DFT results

Crystal & Space group & Case & Theory & Result \\
\hline
LaY2Ni4Zn2 & C2/m & Gd substituting for La, 1 in 4 & HSEsol & density of states within about 0.4 eV of the Fermi energy 0.471 states/eV per atom; spin polarization near the Fermi level 1.35 %; total spin magnetic moment of the cell 7.268 μB; largest atomic spin magnetic moment 7.095 μB \\
IrPdV$_{14}$ & Pm-3m & - & MACE-MPA-0 (machine-learned potential) & G$_{Hill}$ 58.27 GPa; Young's modulus (Voigt–Reuss–Hill average) 159.1 GPa; Γ-point frequency of the computational cell's topmost phonon branch 273.6 1/cm; mixing energy relative to V$_7$Ir and V$_7$Pd in the Im-3m structure 2.316 meV atom⁻¹; polycrystalline Poisson's ratio ν (Hill average) 0.365; isotropic aggregate V$_P$ 5.941 km/s \\
F$_6$FrNb & R-3 & - & PET-MAD-S 1.6 (machine-learned potential) & elastic tensor component C$_{44}$ 6.78 GPa; polycrystalline Poisson's ratio ν (Hill average) 0.288; isotropic aggregate V$_P$ 2.414 km/s; polycrystalline shear wave velocity 1.317 km/s; elastic-constant Debye temperature T$_D$ 163.5 K \\
Ba$_3$O$_9$ScTi$_2$ & P-3m1 & neutral missing barium atom (site 1 of 2), supercell of 30 atoms & HSE06 & density of states within about 0.4 eV of the Fermi energy 0.124 states/eV per atom; largest atomic spin magnetic moment 0.856 μB \\
(11-20) AlRu$_4$Ta$_3$ surface & R-3m & 10.9 Å thick film & r²SCAN & surface energy 2.3 J/m2 \\
GeNi$_2$Si$_5$Zr$_6$ & P1 & pair in the far arrangement & PBEsol & density of states within about 0.4 eV of the Fermi energy 0.492 states/eV per atom \\
HfVO4 & C2/m & (100) surface, 18.1 Å film & PBEsol & surface energy 1.0 J/m2 \\
(100) AsF$_5$ORb$_2$ surface & I4mm & 8.9 Å thick film & PBEsol & CBM depth below vacuum 3.0 eV \\
(001) Ba$_2$NbO$_4$ surface & I4/mmm & 19.8 Å thick film & PBEsol+DMFT & largest persistent d-electron local moment in the paramagnet 0.388 μB; largest instantaneous d-shell moment m$_{inst}$ 1.475 μB; mass enhancement m*/m 1.312 \\
(100) BGa$_2$N$_3$ surface & Imm2 & 8.8 Å thick film & vdW-DF2 & ionization potential (IP) 5.7 eV \\
C$_3$Nb$_5$W & P3m1 & - & BEEF-vdW & density of states within about 0.4 eV of the Fermi energy 0.448 states/eV per atom \\
In$_3$Se$_4$ & R-3m & - & LDA & density of states within about 0.4 eV of the Fermi energy 0.184 states/eV per atom \\